[WC] Ba2ZnMoO6 [Fm-3m], (110) surface, 11.6 Å film: EA = 3.43 eV